Within rev-vdW-DF2, the reaction TiCl4(g) + 1/2 H2(g) + NH3(g) → TiN(s) + 4 HCl(g) (remark: this method missed its lab check, putting depositions too far uphill) is found to have a ΔEel for the reaction of 1.82 eV, a reaction free energy ΔG(T = 200 °C, pi = 1 bar for each gas) of 0.72 eV, a reaction free energy ΔG(T = 300 °C, pi = 1 bar for each gas) of 0.55 eV and a reaction free energy ΔG(T = 400 °C, pi = 1 bar for each gas) of 0.38 eV.

Vacancy-mediated migration of Os in NiSi2 in #225 (on Ni's site, paired with a vacancy of Ni, rich limits set by the pure elements or spontaneous vacancies, ignoring other compounds) was studied in optB86b-vdW on r2SCAN geometries (remark: the same calculation in r2SCAN missed its lab check; diffusion in real samples may be far faster), where its activation energy of diffusion with equilibrium vacancies, Ni-rich equals 6.27 eV and its activation energy of diffusion with equilibrium vacancies, Si-rich equals 5.29 eV.

A Ti atom occupying a Si lattice site paired with an As atom occupying a Si lattice site in 4H-SiC in #186 (4H polytype, charge 0, spin 1/2, on the hexagonal site of Si and the quasi-cubic site of Si, about Cs symmetry, nucleus: Si with 4 C at 1.85 to 1.91 Å, 2.96 Å from the atom with the most spin, mean of 2 alike) was studied in DD-PBE0 on HSE06 geometries (remark: the isotropic part lacks core polarization), where its ²⁹Si isotropic hyperfine coupling constant equals -11.5 MHz and its A_dip(²⁹Si) (A∥ = A_iso + 2A_dip) equals -0.64 MHz.

Within ωB97M-V/C-PCM//B3LYP-D4, the splitting of TaO(OH)2-OTaO(OH)2 (model cluster for Ta2O5) at its Ta–O bond by aqueous HF with two etchant molecules taking part (3 further explicit waters, etchant at 1 mol/L, its parts already together, a path on which the metal first binds the new group) (remark: this method missed its lab check; includes the metal's uptake of water; the metal may hold too few waters; forms with a further bridge, which can be much lower, were left out) is found to have a relative Gibbs energy of TS2 (Ta-F formation and H transfer, 25 °C, separated reactants = 0) of -153.2 kJ mol⁻¹ and a relative Gibbs energy ΔG of INT2 (bond uncleaved, incoming non-water group bound to the metal, 25 °C, separated reactants as zero) of -228.9 kJ mol⁻¹.

A Na interstitial paired with a Mg atom occupying a Si lattice site in alpha-quartz SiO2 (charge 0, spin 1/2, about C1 symmetry, nucleus: Na with 6 O at 2.19 to 2.46 Å, part of the defect, 2.46 Å from the atom with the most spin) was studied in DD-PBE0 on HSE06 geometries, where its CQ(²³Na) equals -5.71 MHz and its spin density integrated over the atom's Voronoi cell equals -0.004 electrons.

A Si atom occupying a Zr lattice site paired with a La atom occupying a Zr lattice site in baddeleyite (ZrO2) (charge 0, spin 1/2, about C1 symmetry, nucleus: Zr with 7 O at 2.08 to 2.27 Å, 2.27 Å from the atom with the most spin) was studied in PBEsol on HSE06 geometries (remark: a lower, rearranged state exists), where its quadrupolar coupling constant of ⁹¹Zr equals -35.9 MHz and its spin density integrated over the atom's Voronoi cell equals -0.011 electrons.

Within LAK with a full core hole on r2SCAN geometries, an O atom (neighbours Ga at 1.89 Å (which has 4 O), Zn at 1.91 Å (3 O), Ga at 2.03 Å (3 O); 2.69 Å from the defect) at an O vacancy (charge 0; the missing O was bonded to 2 Ga and 1 Zn; nearest metals Ga at 1.5 Å, Ga at 1.7 Å, Zn at 2.6 Å, Zn at 3.2 Å and Ga at 3.6 Å) in amorphous Ga-Zn-O with Ga:Zn = 2:1 (1 eV broadening, energy scale calibrated to ZnO's measured peak) (remark: such values missed their lab check; a learned potential made the glass) is found to have a rising-edge energy at 0.25 Mb in the O K-edge absorption spectrum of 531.92 eV, a center of gravity of the O K-edge absorption from 528 to 548 eV of 538.34 eV, a X-ray absorption peak energy Ep (O K edge, 1st of 2 peaks) of 533.1 eV and an energy of the 2nd of 2 peaks in the O K-edge XANES of 536.4 eV.

A Zn atom occupying a Ga lattice site paired with a Fe atom occupying a Ga lattice site in β-Ga2O3 in #12 (charge +2, spin 3, on the Ga site with 4 O at a mean 1.84 Å and the Ga site with 6 O at a mean 2.00 Å, about C1 symmetry, nucleus: Ga with 4 O at 1.82 to 1.87 Å, 6.59 Å from the atom with the most spin) was studied in DD-PBE0 on HSE06 geometries (remark: the ground state is unsure), where its CQ(⁶⁹Ga) equals -24.2 MHz and its spin density integrated over the atom's Voronoi cell equals -0.006 electrons.

An O atom (bonded to 1 In, 1 Ga and 1 Zn; 2.81 Å from the defect) at an O vacancy (charge 0; the missing O was bonded to 2 Ga and 1 Zn; nearest metals Ga at 1.6 Å, Ga at 1.9 Å, Zn at 2.6 Å, Ga at 3.0 Å and Ga at 3.1 Å) in a-In–Ga–Zn–O with cation ratio In:Ga:Zn = 1:2:1 was studied in DFT-r2SCAN (remark: such values missed their lab check; a learned potential made the glass), where its ¹⁷O quadrupole coupling constant (C_Q) equals 4.95 MHz and its asymmetry parameter of the nuclear quadrupole interaction equals 0.17.

volume diffusion of boron in copper was studied in DFT-r2SCAN (remark: this method missed its lab check), where its substitutional boron energy relative to the most stable boron state there equals 0.14 eV and its energy of B in the interstitial position above its ground-state configuration there equals 0.00 eV.

Within r2SCAN ΔSCF on r2SCAN+rVV10 geometries, a surface O atom (bonded to H and Hf, and to Si of the adsorbate; accepting an H bond from O, donating an H bond to Cl; 0.1 Å above the adsorbate-free surface's top heavy atom) beside reacted Si2Cl6 (split into Cl4Si2 (on O) and 2 × Cl (on Hf)) on hydroxylated monoclinic HfO2(-111) slab carrying 2.3 terminal OH groups, 2.3 bridging OH groups and 2.3 H2O molecules per square nanometer of surface (coverage 0.76 per nm²) (remark: its lab check passed, but had no case like this; other products may be lower) is found to have an EB(O 1s) (adsorbate-free surface E_vac = 0, calibrated to one experimental line) of 537.32 eV, a ΔEB(O 1s) relative to the substrate line of 2.58 eV, an initial-state component of the O 1s binding energy shift with respect to the substrate line of 1.53 eV and an O 1s XPS shift due to final-state effects, measured from the substrate's own peak of 1.05 eV.

Within rev-vdW-DF2, the reaction of adsorbed H2O with adsorbed Cl to give adsorbed HCl and adsorbed OH on Ru(0001) pre-covered with 5.9 Cl atoms per nm² (1.02 nm² cell) (remark: this method missed its lab check on clean surfaces' barriers; the clean surface's value is doubtful) is found to have a transition-state energy relative to that on the clean surface, both referenced to the gas phase of 0.40 eV.